Computed values

[r2SCANh] Cu2B2Se3S [C2]: static dielectric constant = 9.0